DFT results

SOGGA run on kesterite-type copper zinc tin selenide, substitutional boron impurity at the tin site, on 1 of 4 sublattice sites finished: substitution energy = 1.23 eV
DFT (LDA) run on NaH2S2O4 in C2, Se substituting for S (2-fold site), 1 in 8 (remark: doubtful: it includes the strain energy of another functional's geometry) finished: substitution energy = 0.38 eV
DFT-r2SCAN run on tetragonal CuAlTe₂ (copper aluminium ditelluride) in I4̄2d, substitutional phosphorus impurity at the copper site, on 1 of 8 sublattice sites finished: substitution energy = 2.69 eV
DFT-HSE06 run on cubic In₇Y in Fm3̄m, substitutional cadmium impurity at the indium site (next to 10 In and 2 Y), on 1 of 28 sublattice sites finished: substitution energy = 0.12 eV
PET-OMat-S (machine-learned potential) run on triclinic TiZrTe₃ in P1̄, substitutional bromine impurity at the tellurium site (4-fold site), on 1 of 18 sublattice sites finished: substitution energy = -0.11 eV
PET-OMat-S (machine-learned potential) run on MgLaPtGe2 in I-4m2, Au substituting for Pt, 1 in 5 finished: substitution energy = 0.76 eV
PET-OMAD-S (machine-learned potential) run on monoclinic W₃NbCN₃ in Cm, substitutional bismuth impurity at the tungsten site (next to 1 C and 5 N), on 1 of 9 sublattice sites finished: substitution energy = 4.79 eV
PET-OMat-S (machine-learned potential) run on hexagonal Fe₅Si₃ in P6₃/mcm, substitutional cobalt impurity at the silicon site, on 1 of 12 sublattice sites finished: substitution energy = 1.61 eV
DFT-r2SCAN run on B2 VRu in Pm-3m, Sb substituting for Ru, 1 in 16 finished: substitution energy = 1.74 eV
r2SCAN+SOC run on Ca2CuO3 in Immm, Cd substituting for Ca, 1 in 10 (remark: doubtful: it includes the strain energy of another functional's geometry) finished: substitution energy = 4.27 eV
r2SCAN+rVV10 run on trigonal Al₂CuNi₃Ti₂ in P3m1, substitutional palladium impurity at the nickel site (next to 3 Al, 1 Cu, 3 Ni and 4 Ti), on 1 of 12 sublattice sites finished: substitution energy = -0.04 eV
PET-MAD-S 1.6+D3(BJ) (machine-learned potential) run on monoclinic Zn₃Cd₄MgS₈ in Pm, substitutional indium impurity at the cadmium site (site 3 of 4), on 1 of 8 sublattice sites finished: substitution energy = 0.45 eV
DFT-r2SCAN run on tetragonal CoIrZr₂ in P4/mmm, substitutional scandium impurity at the zirconium site, on 1 of 16 sublattice sites (remark: not the ground state) finished: substitution energy = -0.34 eV
MS-B86bl run on trigonal Ti₂WSiC₄ in P3m1, substitutional molybdenum impurity at the tungsten site, on 1 of 4 sublattice sites (remark: doubtful: it includes the strain energy of another functional's geometry) finished: substitution energy = -0.14 eV
DFT (LDA) run on orthorhombic CuSbSnS₄ in Imma, substitutional lead impurity at the antimony site, on 1 of 4 sublattice sites (remark: doubtful: it includes the strain energy of another functional's geometry) finished: substitution energy = -0.10 eV
DFT-r2SCAN run on monoclinic ordered Ge₀.₂Si₀.₈O₂ in Cm, substitutional sulfur impurity at the oxygen site (site 3 of 7), on 1 of 20 sublattice sites finished: substitution energy = 3.48 eV